formula & case & method & remark & nuclear quadrupole coupling constant C_Q of ¹⁷O [MHz] \\
\hline
amorphous Ga-Zn-O with Ga:Zn = 2:1 & O atom (bonded to 2 Ga and 1 Zn at 1.85 to 1.92 Å), pristine structure from quench run 8 & r²SCAN with semicore states & such values missed their lab check; a learned potential made the glass & 5.00 \\